Simulation summary

compound  space group  system  theory  remark  result
orthorhombic zirconium arsenide (Zr<sub>3</sub>As<sub>2</sub>)  Pnma, #62  (001) surface, 10.1 Å thick film  PBEsol  -  surface energy γ 2.00 J m-2
triclinic GeSn<sub>2</sub>C<sub>3</sub>  P1, #1  -  r2SCAN  -  density 5.141 g/cm^3; average nearest-neighbor distance 1.862 Å; average nearest-neighbor distance around Sn (CN = 2) 2.672 Å
hexagonal intermetallic RhZn<sub>2</sub>Ga (0001) surface  P6<sub>3</sub>/mmc, #194  7.9 Å thick film  optB88-vdW  doubtful  DOS within ~0.2 eV of E<sub>F</sub> 0.433 states/eV per atom
LaScPd2Ga2  -  (10-10) film, about 12 Å thick, with Zn for the outermost Ga  HSE06  -  calculated band gap 0.00 eV
rhombohedral intermetallic Fe<sub>4</sub>CoGa<sub>2</sub>  R-3m, #166  -  PBEsol  -  magnetic moment 1.23 Bohr magnetons per atom
olivine CoPO<sub>4</sub>  -  As substituting for P, As doping level: 12.5%  r2SCANh  not the ground state  calculated maximum gap around the Fermi energy 2.009 eV; calculated energy separation between the highest filled and lowest empty states 2.009 eV; net spin magnetization integrated over the cell 32 Bohr magnetons; maximum spin magnetic moment on a single atom 3.181 Bohr magnetons
rhombohedral intermetallic Sc<sub>2</sub>AuAl<sub>3</sub>  R-3m, #166  -  PBEsol  -  DOS within ~0.4 eV of E<sub>F</sub> 0.719 states/eV per atom
Ag2MnSnBr6  R-3  -  HSE06  -  volume per atom 29.3 Å^3/atom
SrNiGe2  P2/m  neutral Ge vacancy (site 3 of 3), 32-atom cell, from the pure elements  PET-OMat-S (machine-learned potential)  -  formation energy 1.58 eV
orthorhombic gallium tantalum oxide (GaTaO<sub>4</sub>)  Pna2<sub>1</sub>, #33  -  TM  doubtful: it includes the strain energy of another functional's geometry  formation enthalpy -2.48 eV/atom
orthorhombic CuSiO<sub>3</sub>  Pmma, #51  Mo substituting for Cu, 1/6 substitution  r2SCAN  not the ground state; doubtful: it includes the strain energy of another functional's geometry  ΔE<sub>sub</sub> 0.79 eV
rhombohedral beryllium zinc selenide (BeZn<sub>3</sub>Se<sub>4</sub>)  R3m, #160  (11-20) surface, 3.9 Å thick film  PET-OMat-S (machine-learned potential)  -  surface energy γ 0.22 J m-2